DFT results

Task: estimate the DFT (r2SCAN) result for monoclinic ordered Ta₀.₂Nb₀.₈N [C2/m].
Answer: D(E) averaged from about 0.2 eV below to about 0.2 eV above EF 0.382 states/eV per atom

Q: What does DFT-PBEsol give for monoclinic ordered ZnTe₀.₇₅S₀.₂₅ [Cm] (+1% uniaxial strain along [010])?
A: The d_max from S to its first coordination shell is 2.454 Å and the average transverse strain is -0.285 %.